Simulation summary

[r2SCAN+rVV10//rev-vdW-DF2] CH3CCHC(CH2)O adsorbed on Ni/Si-terminated NiSi(111) (remark: the same calculation in rev-vdW-DF2 missed its lab check): ΔE_form with CH4, H2O and H2 gases as the energy reference = 4.46 eV
[r2SCAN meta-GGA] CuAu-ordered GaAlAs2 [P-4m2], interstitial Cr, an ordered alloy: chromium Bader net charge at a total defect charge of +1 = 0.75 e, chromium Bader net charge at a total defect charge of 0 = 0.71 e
[r2SCAN-D4//ωB97X-D3(BJ)] the gas-phase dissociation CH3 → CH2 + H (remark: not checked against measurements): bond strength (BDE, 0 K) = 4.62 eV
[r2SCAN ΔSCF] amorphous In-Zn mixed oxide with a molar In-to-Zn ratio of 1:2, O atom (of those within 4 Å) whose 1s level changes most at interstitial H (charge -1) (remark: not checked against measurements; a learned potential made the glass; without the cell's charged background, about 0.2 eV higher per unit of positive charge; some sites may ionize in a larger cell; some sites aren't minima in HSE06; some sites include a lasting rearrangement of the glass; most sites probably have a lower form): avg. ΔBE(O 1s) (8 sites, vs. mean O BE of the defect-free film) = -0.09 eV, O 1s core-level shift (CLS) from the mean O 1s BE of the defect-free film, minimum across 8 sites = -0.49 eV, O 1s chemical shift with respect to the average O 1s binding energy in the defect-free film, highest of 8 sites = 0.33 eV
[r2SCAN on HSE06 geometries] alpha-quartz GeO2 [P3121], vacancy of Ge, charge -1, spin 1/2, about C1 symmetry, nucleus: O with 2 Ge at 1.73 to 1.91 Å, part of the defect, 3.87 Å from the atom with the most spin (remark: this charge is never the stable one): ¹⁷O CQ = -6.19 MHz, atomic spin population (Voronoi partitioning) = 0.000 electrons
[r2SCAN meta-GGA] amorphous Ga-Zn oxide (Ga:Zn = 1:1), O atom (bonded to 2 Ga and 1 Zn at 1.80 to 1.93 Å), defect-free, quenched sample 1 (remark: such values missed their lab check; a learned potential made the glass): electric quadrupole coupling constant C_Q of the O-17 nucleus = 5.48 MHz, quadrupole asymmetry parameter η = 0.47
[a collision-limit estimate on ωB97M(2)//PBE0-D3(BJ)] the gas-phase reaction MoO2I2 → MoOI2 + O (remark: not checked against measurements): maximum possible log10 k∞ at 200 °C, k∞ in s⁻¹ = -48.6, maximum possible log10 k∞ at 300 °C, k∞ in s⁻¹ = -37.0, maximum possible log10 k∞ at 400 °C, k∞ in s⁻¹ = -28.9
[PBEsol ΔSCF on r2SCAN+rVV10 geometries] Si(111):H with a single H on every topmost Si atom, C atom (in CHF2; bonded to H and 2 F, and to Si of the surface) of reacted CF2 (turned into CHF2 (with H from the slab, on Si)), adsorption density 0.87 nm⁻² (remark: other products may be lower): carbon 1s ionisation energy referred to the adsorbate-free surface's vacuum level after calibration against a single measured line = 292.97 eV